{"compound": "AuZr8", "space_group": "I4/mmm", "system": "(100) surface, 9.6 Å film", "method": "hybrid DFT (HSE06)", "remark": "doubtful: it includes the strain energy of another functional's geometry", "surface energy per unit area [J/m^2]": 1.8}
{"compound": "Cu4Pd4Pt", "space_group": "I4/mmm", "system": "(100) surface, 8.0 Å film", "method": "r2SCAN+SOC", "remark": "doubtful: it includes the strain energy of another functional's geometry", "surface energy per unit area [J/m^2]": 1.7}
{"compound": "NpSi", "space_group": "Cmcm", "system": "(001) surface, 17.0 Å film", "method": "r2SCAN+SOC", "remark": "doubtful: it includes the strain energy of another functional's geometry", "surface energy per unit area [J/m^2]": 1.5}
{"compound": "TaCuRb2Se4", "space_group": "Fddd", "system": "(010) surface, 13.8 Å film", "method": "DFT (PBEsol)", "surface energy per unit area [J/m^2]": 0.2}
{"compound": "Al3Cu3Ir2", "space_group": "P3m1", "system": "(11-20) surface, 6.2 Å film", "method": "DFT (PBEsol)", "surface energy per unit area [J/m^2]": 1.7}
{"compound": "Zr3Hf2N4", "space_group": "P-3m1", "system": "(10-11) surface, 10.9 Å film", "method": "r2SCAN+SOC", "remark": "doubtful: it includes the strain energy of another functional's geometry", "surface energy per unit area [J/m^2]": 2.2}
{"compound": "GaTlSe2", "space_group": "I4/mcm", "system": "(100) surface, 4.0 Å film", "method": "WC", "remark": "doubtful: it includes the strain energy of another functional's geometry", "surface energy per unit area [J/m^2]": 0.3}
{"compound": "Sn5Mo", "space_group": "I4/mcm", "system": "(100) surface, 10.7 Å film", "method": "hybrid DFT (HSE06)", "remark": "doubtful: it includes the strain energy of another functional's geometry", "surface energy per unit area [J/m^2]": 0.8}